Cl substituting for O in Y2BiO2 (I4/mmm) (1 in 10) was studied in DFT-LDA (remark: doubtful: it includes the strain energy of another functional's geometry), where its substitution energy equals 4.3 eV.